Simulation summary

amorphous InGaZnO4 of low density (5.24 g/cm³), O atom (of a hydroxyl; neighbours In at 2.11 Å (which has 5 O), Zn at 2.17 Å (4 O), Zn at 2.19 Å (4 O); H at 0.973 Å; 0.97 Å from the defect) at interstitial H (charge +1; as a hydroxyl; nearest metals In at 2.6 Å, Zn at 2.7 Å, Zn at 2.7 Å, Zn at 2.7 Å and Ga at 3.3 Å) | HSE06 on r²SCAN geometries (remark: such values missed their lab check; a learned potential made the glass) | ¹⁷O C_Q: -5.89 MHz | EFG asymmetry parameter η: 0.67